Ba3Mg2As4 (space group C2/m, no. 12) by PET-OMat-S (machine-learned potential) -> cell volume per atom 30.4 Å³/atom
chalcopyrite ZnSiP2 (space group I-42d), Sn substituting for Si, 25% Sn by DFT-HSE06 -> calculated widest band gap in the vicinity of the Fermi level 2.000 eV, calculated energy separation between the highest filled and lowest empty states 2.000 eV [measured: ZnSiP2 (chalcopyrite, I-42d): band gap 2.13 eV (300 K, pseudodirect, undoped)]
Hf2Nb2CN2 (space group Imm2), neutral Nb vacancy (5-fold site), 35-atom cell by DFT-r2SCAN -> average displacement of first-nearest-neighbor atoms away from the defect site 0.090 angstrom, maximum host-atom displacement Δr_max 0.106 angstrom
NbWMo2Si8 (space group I4/mmm), neutral W-on-Mo antisite, 24-atom cell, from the pure elements by MS2 (remark: doubtful: it includes the strain energy of another functional's geometry) -> defect formation enthalpy ΔHf 0.42 eV
CaInGe (space group P6_3/mmc, no. 194) by DFT-PBEsol -> elastic stiffness coefficient c33 49.96 GPa, elastic stiffness coefficient c44 36.27 GPa, Hill-averaged Poisson ratio 0.261
Ir3Al4 (space group R-3m, no. 166), neutral point defect v_Al (13-fold site), periodic cell with 28 atoms by DFT-r2SCAN -> mean density of states in a window of roughly ±0.4 eV centred on EF 0.402 states/eV per atom
In2AlP3 (space group Cm, no. 8), (010) surface plane, 18.3 Å slab by DFT-PBEsol -> valence band maximum below the vacuum level 5.34 eV
CaV2O6 (space group C2/c, no. 15), point defect Ti_V, 1 out of 8 by DD-RSH-CAM -> calculated widest band gap in the vicinity of the Fermi level 5.534 eV, calculated energy separation between the highest filled and lowest empty states 5.534 eV, net spin magnetization integrated over the cell 1 μ_B, max. atomic spin moment ms 0.852 μ_B
TaRuGe (space group P-6m2, no. 187), (11-20) surface plane, 8.5 Å slab by GAM -> surface formation energy 2.60 J m⁻²
Cd2TaNbO7 (space group Cm, no. 8) by DFT-r2SCAN (remark: doubtful) -> hole effective mass (harmonic mean over directions) 1.764 m0
BaCu2O4 (space group I4_1/a, no. 88), neutral point defect v_Ba, relative to the pure elements, supercell of 28 atoms by PBEsol+D3 (remark: doubtful: it includes the strain energy of another functional's geometry) -> defect formation enthalpy ΔHf 9.83 eV
Mo2S3Se (space group P-6m2), neutral Mo interstitial, 36-atom cell by DFT-HSE06 (remark: doubtful) -> net spin magnetization integrated over the cell 0.500 μ_B, max. atomic spin moment ms 1.799 μ_B
Cd3SSeTe (space group Pm, no. 6), neutral point defect Te_i, periodic cell with 24 atoms by DFT-HSE06 -> calculated widest band gap in the vicinity of the Fermi level 1.237 eV, calculated energy separation between the highest filled and lowest empty states 1.237 eV
LaRhIn (space group P-62m, no. 189) by PET-OMat-S (machine-learned potential) -> formation energy -0.72 eV atom⁻¹
MgZrPd2 (space group P4/mmm, no. 123) by DFT-r2SCAN -> mean density of states in a window of roughly ±0.2 eV centred on EF 0.671 states/eV per atom, Fermi-surface average of vF 4.964 10⁵ m/s
Hf4InC2As (space group P-6m2, no. 187), neutral point defect C_As, relative to the pure elements, supercell of 32 atoms by DFT-HSE06 (remark: doubtful: it includes the strain energy of another functional's geometry) -> defect formation enthalpy ΔHf 3.10 eV
YbNi2Si2 (space group I4/mmm, no. 139) by MS1 -> mean density of states in a window of roughly ±0.2 eV centred on EF 0.588 states/eV per atom
TaPt2S2Se4 (space group Cm, no. 8), neutral point defect v_Pt (next to 1 S and 5 Se), periodic cell with 27 atoms by r2SCAN+D3(BJ) -> average displacement of first-nearest-neighbor atoms away from the defect site -0.028 angstrom, maximum host-atom displacement Δr_max 0.171 angstrom
LiLa2FeO6 (space group R-3, no. 148), point defect Ru_Fe, 1 out of 4 by DFT-HSE06 (remark: not the ground state) -> calculated widest band gap in the vicinity of the Fermi level 2.361 eV, calculated energy separation between the highest filled and lowest empty states 2.361 eV, net spin magnetization integrated over the cell 12 μ_B, max. atomic spin moment ms 2.724 μ_B
Sr3Ta4O12 (space group Im-3, no. 204), neutral point defect v_Sr, relative to the pure elements, supercell of 38 atoms by DFT-HSE06 (remark: doubtful: it includes the strain energy of another functional's geometry) -> defect formation enthalpy ΔHf 1.78 eV
Au2Ag2SnBi (space group I4mm, no. 107), neutral point defect Au_Bi, periodic cell with 30 atoms by SG4 -> mean density of states in a window of roughly ±0.4 eV centred on EF 0.357 states/eV per atom
MgZr5In6 (space group P-1), Sc substituting for Zr (next to 8 In, 1 Mg and 3 Zr), 1 in 10 by r2SCAN+SOC (remark: doubtful: it includes the strain energy of another functional's geometry) -> substitutional energy -0.24 eV
In4Si (space group P-1, no. 2) by DFT-r2SCAN -> formation energy 0.17 eV atom⁻¹
Fe5O8 (space group C2/m, no. 12), (110) surface plane, 4.8 Å slab by HISS -> net magnetization 1.69 Bohr magnetons per atom
Mo2Ru4CuAl (space group R-3m, no. 166), (11-20) surface plane, 6.4 Å slab by DFT-HSE06 -> calculated band gap Eg 0.00 eV
In2Sb2S3Te3 (space group R3m, no. 160), point defect Br_S (site 3 of 3), 1 out of 12 by optB88-vdW -> calculated energy separation between the highest filled and lowest empty states 0.000 eV
In5Bi (space group R32, no. 155), neutral point defect O_i, periodic cell with 24 atoms by DFT-r2SCAN (remark: doubtful: the cells may differ in a second way, such as a distortion that only some of them made, so their differences needn't come from the stated change) -> mean density of states in a window of roughly ±0.4 eV centred on EF 0.436 states/eV per atom
Cu2VSeS3 (space group Cm) by vdW-DF -> mean density of states in a window of roughly ±0.4 eV centred on EF 0.578 states/eV per atom
Sc2InS (space group R3m, no. 160) by MACE-MPA-0 (machine-learned potential) (remark: without LO-TO splitting) -> highest Γ-point phonon frequency 314 cm⁻¹
Fe2Co2Al7 (space group C2/m, no. 12) by DFT (LDA) -> mean density of states in a window of roughly ±0.4 eV centred on EF 0.609 states/eV per atom, spin polarisation of the electronic states near the Fermi level -22.31 %, max. atomic spin moment ms 1.461 μ_B
CaIn2SnBi2 (space group Pmc21) by DFT-HSE06 -> calculated band gap Eg 0.00 eV
CsHgBrI2 (space group P2_1/m, no. 11) by DFT-PBEsol -> formation energy -1.05 eV atom⁻¹